DFT results

formula & space group & case & method & result \\
\hline
Ge3Si & P-4m2 & - & PBEsol, with the gap widened to HSE06's & electronic part of the relative permittivity after widening the bandgap to that of HSE06 14.4; static dielectric constant ε$_{0}$ with a scissor correction to the HSE06 gap 14.4 \\
MgTcGaAl$_{3}$ & P6$_{3}$22 & - & DFT-r2SCAN & mass density 4.93 g cm⁻³; cohesive energy 3.83 eV/atom; density of states at the Fermi energy 0.308 per eV per atom \\
chalcopyrite BeSiP$_{2}$ & - & - & r2SCAN, quasi-harmonic to first order & c-axis CTE at 300 K (r2SCAN) 4.0 10⁻⁶/K \\
L21 Cu$_{2}$HfAl & - & - & DFT-PBEsol & mass density 9.56 g cm⁻³; decomposition energy (negative if stable) 6 meV atom⁻¹; density of states at the Fermi energy 0.30 per eV per atom \\
CaY$_{5}$P$_{2}$S$_{4}$ & C2/m & - & r2SCAN, for the best-conducting or the mean polarisation & lowest plasmon energy ħω_p (highest-conductivity or averaged polarization) 1.98 eV \\
anhydrous lithium hydroxide (LiOH) & P4/nmm & - & r2SCAN+rVV10 & total magnetic moment per atom 0.00 μ_B/atom \\
Zn2AsI & Pmmn & - & r2SCAN+rVV10 & volume per atom 25.7 Å^3/atom \\
AgScO2 & P63/mmc & (10-10) surface & DFT-r2SCAN & valence band maximum below the vacuum level 5.47 eV \\